Calculated properties

WC+SOC predicts that γ-MoC (biaxial ε_∥ = +2%, (0001) plane) has a DOS near E_F (about ±0.2 eV) of 0.230 states/eV per atom and an average Fermi velocity of 5.457 10⁵ m/s.
MS-B86bl predicts that HfCuGeSi (space group P4/nmm, No. 129) has a DOS near E_F (about ±0.2 eV) of 0.394 states/eV per atom.
BLYP gives the palladium germanide PdGe (space group P4/nmm, No. 129) a DOS near E_F (about ±0.2 eV) of 0.255 states/eV per atom and an average Fermi velocity of 7.590 10⁵ m/s.
MS-PBEl predicts that intermetallic LaTi2Zn (space group P4/mmm, No. 123) (using the LaSc2Zn cell parameters) (remark: doubtful) has a DOS near E_F (about ±0.2 eV) of 1.464 states/eV per atom.